Q: What does r²SCAN give for hexagonal V₄ZnC₂S (P6̄m2)?
A: The reflectance (450 nm) is 60 %, the reflectance (550 nm) is 53 %, the reflectance (633 nm) is 51 % and the reflectance (650 nm) is 52 %.

Q: What does r²SCAN give for monoclinic Sr₂Ir₂Ge₂B (C2/m)?
A: The electrons per atom (filled shells, B 2p) is 2.5 and the band centre from the Fermi level (filled shells, B 2p) is -3.55 eV.

Q: What does r²SCAN give for cubic MgHfCoRh (F4̄3m)?
A: The states at the Fermi level is 0.37 per eV per atom.

Task: estimate the r²SCAN result for tetragonal ErGa₆ (P4/nbm).
Answer: resistivity times mean free path along worst axis 37.7 ×10⁻¹⁶ Ω m²

Task: estimate the r²SCAN result for Ca2PdGa2 (C2/m).
Answer: volume 22.6 Å³/atom

Q: What does r²SCAN give for BiZnO3 (P-1)?
A: The shear modulus is 50.4 GPa, the Young's modulus is 130 GPa, the Poisson ratio is 0.29, the density is 8.59 g/cm³, the hydrostatic bulk modulus is 94.6 GPa and the universal anisotropy index is 0.85.

Q: What does r2SCAN+rVV10 give for tetragonal La₅RuTe₄ (I4/m)?
A: The electrons per atom (filled shells, La 5d) is 2.1, the band centre from the Fermi level (filled shells, La 5d) is -2.74 eV, the electrons per atom (filled shells, La 4f) is 0.2, the band centre from the Fermi level (filled shells, La 4f) is -2.20 eV, the electrons per atom (filled shells, Ru 4d) is 7.3 and the band centre from the Fermi level (filled shells, Ru 4d) is -2.21 eV.

Q: What does HSE06 give for Bi2InSe4Cl (C2/m)?
A: The calculated least direct gap is 1.97 eV, the calculated band gap with spin-orbit coupling is 1.47 eV and the calculated least direct gap with spin-orbit coupling is 1.68 eV.

Task: estimate the r2SCAN+rVV10 shifted to the HSE06 gap result for triclinic C₁₅H₁₇NO₂ (P1̄).
Answer: refractive index at 589 nm (at 46° from c) 1.70, refractive index at 589 nm (at 29° from a) 1.77 and refractive index at 589 nm (at 35° from b) 1.98

Task: estimate the r2SCAN+rVV10 result for trigonal CsAgHfBr₆ (P3̄1c).
Answer: electrons per atom (filled shells, Cs 5p) 6.0, band centre from the valence band top (filled shells, Cs 5p) -7.42 eV, electrons per atom (filled shells, Ag 4d) 9.9, band centre from the valence band top (filled shells, Ag 4d) -1.79 eV, electrons per atom (filled shells, Hf 5d) 2.5 and electrons per atom (filled shells, Br 4p) 5.4

Task: estimate the r²SCAN result for orthorhombic germanium triphosphide (GeP₃) (Pmm2).
Answer: states at the Fermi level 0.29 per eV per atom

Q: What does r²SCAN give for rhombohedral Sc₃Ni₇B₂ (R3̄m)?
A: The plasma frequency is 3.32 eV, the rms Fermi velocity is 2.83 ×10⁵ m/s, the resistivity times mean free path is 13.6 ×10⁻¹⁶ Ω m², the lowest plasma frequency is 3.03 eV, the highest plasma frequency is 3.84 eV and the resistivity times mean free path along best axis is 10.8 ×10⁻¹⁶ Ω m².